Calculated properties

Crystal, Symmetry, System, experimental value, Functional, Calculated band gap [eV]
Mg26LiSe26I, "F-43m, no. 216", -, -, HSEsol, 3.3
cubic barium stannate, "Pm-3m, no. 221", -, band gap 3.1 eV (perovskite), DD-RSH-CAM with spin-orbit coupling, 3.7
ThGdRb2O3N, "Pm, no. 6", -, -, HSE, 3.1
ordered Hf0.25Zr0.75SnO3, "P1, no. 1", -, -, r²SCAN, 2.5
ZnGaAlTiN4, Pc, -, -, HSE, 4.3
SrSi4O9, C2/m, -, -, HSE, 6.6
intermetallic ScCo2, "P63/mmc, no. 194", no spin, "ScCo2 (MgCu2 type, Fd-3m): band gap 0 eV (a metal, no gap)", r²SCAN, 0.0
lithium magnesium hafnium nitride Li2MgHf2N4, "P3m1, no. 156", -, -, HSE, 1.4
magnesium tungsten nitride Mg3WN4, "Pmn21, no. 31", -, -, HSE, 4.4
Na2Sr4(O2)5, C2/m, -, -, HSE, 3.3
yttrium aluminum carbide YAl3C3, "Pnma, no. 62", -, -, HSE, 0.8
niobium vanadium boride NbVB3, "Cmcm, no. 63", -, -, r²SCAN, 0.0
bismuth niobium oxide Bi5Nb3O16, "P2, no. 3", -, -, r²SCAN, 2.0
Li3Mg5Ti14Si2O32, P1, -, -, r2SCAN+U, 0.8
ordered In0.75Ga0.25Te, "I-42m, no. 121", -, -, r2SCAN+rVV10, 0.0
Hf3SiO8, "P-43m, no. 215", -, -, r2SCAN+rVV10, 4.8
TiGeO4, "Cmcm, no. 63", -, -, HSE, 3.2
zinc palladium telluride Zn15PdTe15, "Pmn21, no. 31", -, -, HSE, 1.5
Na2HfO3 (sodium hafnate), "C2/m, no. 12", -, -, DD-r2SCANH with spin-orbit coupling, 8.0
LiFeO2, Fd-3m, -, -, r2SCANh, 1.8
CuAlS2, P3m1, -, "CuAlS2 (chalcopyrite, I-42d): band gap 3.5 eV (298 K)", r2SCAN+rVV10, 1.4
ZnBeSe2, Pmn21, -, -, r²SCAN, 2.6
magnesium vanadium oxide Mg11V10O21, "Cm, no. 8", -, -, HSE, 2.9
Ca4Al6S13, I-43m, -, -, HSE, 4.4
Cu2Se (copper(I) selenide), "C2/c, no. 15", -, Cu2Se (phase not stated): band gap 1.4 eV, r²SCAN, 0.0
LiSiSe2, P-1, -, -, r2SCANh, 2.8
ordered BeGeAs0.5P1.5, "C2, no. 5", -, -, HSE, 1.5
Bi2O3, R-3c, -, "Bi2O3 (α, monoclinic, P21/c): band gap 2.85 eV", r²SCAN, 2.6
FeMnSi2N4, "Pc, no. 7", -, -, r²SCAN, 0.8
Ba5O4, I4/m, -, -, HSE, 0.0
cesium lithium oxide CsLiO, "Pnma, no. 62", -, -, HSE, 3.7
BiSbO3, "P21212, no. 18", -, -, HSE, 3.0